monoclinic Nb2TaSiGe5 (space group C2, No. 5), under biaxial strain of -1.2% in the (001) plane / DFT (LDA) (remark: doubtful) / DOS near EF (about ±0.2 eV) 0.395 states/eV per atom
cubic AgAu4Sn (space group F-43m, No. 216) / DFT-PBEsol / lowest zone-centre optic mode frequency (negative when imaginary) -54.70 1/cm